crystal & space group & theory & remark & highest zone-center phonon [cm⁻¹] \\
\hline
C15 LaNi2 & Fd-3m & SevenNet-l3i5 (machine-learned potential) & without LO-TO splitting & 217 \\